{"formula": "pristine RuAl (110) facet", "case": "Co atom (bonded to 4 C and Co, and to Ru and Al of the surface) of intact adsorbed dicobalt hexacarbonyl tert-butylacetylene, surface concentration Γ = 1.00 nm⁻²", "xc": "r2SCAN+rVV10", "remark": "partly dissociated, with a bond stretched by over 18%; at best metastable, as a reacted form is lower", "d_min(Co–C) [Å]": 1.74, "longest Co–C bond length [Å]": 2.19, "Co-Co bond distance [Å]": 2.60, "adsorbate–substrate bond distance d(Co–Ru) [Å]": 2.53, "adsorbate–substrate bond distance d(Co–Al) [Å]": 2.56, "z coordinate relative to the highest non-hydrogen atom of the slab without adsorbate [Å]": 2.2}
{"formula": "bare Ru(0001)", "case": "Co atom (bonded to 3 C and N, and to 2 Ru of the surface) of intact adsorbed Co(CO)3(NO), coverage 0.99 per nm²", "xc": "r2SCAN+rVV10", "remark": "partly dissociated, with a bond stretched by over 18%", "d_min(Co–C) [Å]": 1.75, "longest Co–C bond length [Å]": 1.87, "r(Co-N) [Å]": 1.96, "shortest adsorbate–surface Co–Ru distance [Å]": 2.47, "d_max(Co–Ru_surf) [Å]": 2.58, "z coordinate relative to the highest non-hydrogen atom of the slab without adsorbate [Å]": 2.1}